First-principles data

Pd5AuAs (P4/mmm), neutral V_Au, 28-site supercell, all Δμ = 0 relative to the elemental phases / r²SCAN+SOC (remark: doubtful: it includes the strain energy of another functional's geometry) / defect formation enthalpy ΔH_f: 1.8 eV
Ti6AlAs2 (P31m), neutral Al_As, 27-site supercell, all Δμ = 0 relative to the elemental phases / PBEsol / defect formation enthalpy ΔH_f: 2.3 eV
Pd6CuZn2 (Fmmm), neutral Cu-on-Pd antisite (next to 2 Cu, 8 Pd and 2 Zn), 27-atom cell, from the pure elements / PBEsol / defect formation enthalpy ΔH_f: 0.1 eV
In5N2PAs2 (Cm), neutral Cu interstitial, 30-atom cell, from the pure elements / OFR2 (remark: doubtful: it includes the strain energy of another functional's geometry) / defect formation enthalpy ΔH_f: 0.6 eV
NbTi2Si3C6 (P3m1), neutral V_Si (site 2 of 3), 48-site supercell, all Δμ = 0 relative to the elemental phases / PBEsol / defect formation enthalpy ΔH_f: 5.0 eV
Sr3Pt4Ga7 (P-1), neutral V_Ga (5-fold site), 28-site supercell, all Δμ = 0 relative to the elemental phases / HSE06 (remark: doubtful: it includes the strain energy of another functional's geometry) / defect formation enthalpy ΔH_f: 1.3 eV
Hf4ZrS2Se8 (P3m1), neutral Zr_i, 45-site supercell, all Δμ = 0 relative to the elemental phases / r²SCAN+D3(BJ) / defect formation enthalpy ΔH_f: -1.0 eV
HfVS4 (P-3m1), neutral Hf_V, 36-site supercell, all Δμ = 0 relative to the elemental phases / LDA (remark: doubtful: it includes the strain energy of another functional's geometry) / defect formation enthalpy ΔH_f: -2.7 eV
TaW7 (P-4m2), neutral V_W (site 3 of 3), W-rich environment, 32 atoms per supercell / r²SCAN / defect formation enthalpy ΔH_f: 4.2 eV
Mg3YZn3 (P63/m), neutral Mg_Y, 28-site supercell, all Δμ = 0 relative to the elemental phases / SOGGA / defect formation enthalpy ΔH_f: 1.0 eV
Hg3Zn2Se2Te3 (Cm), neutral Hg_Zn (next to 2 Se and 2 Te), 30-site supercell, all Δμ = 0 relative to the elemental phases / MACE-MPA-0 (machine-learned potential) / defect formation enthalpy ΔH_f: 0.7 eV
NbSe2ICl (P-1), neutral Se vacancy (site 2 of 2), 30-atom cell, from the pure elements / r²SCAN+D3(BJ) / defect formation enthalpy ΔH_f: 0.5 eV